At the HSE06 (relaxed in HSE06) level, an interstitial O2 molecule in amorphous In2O3 (remark: a learned potential made the glass; not checked against measurements; it may sooner change its charge at most sites; a lower hop is often missed; one hop doesn't show how mobile it is; the sites that gave a value needn't be typical) shows a standard deviation across sites next to voids of the minimum single-jump diffusion barrier of O<sub>2</sub> (q = 0) of 1.09 eV.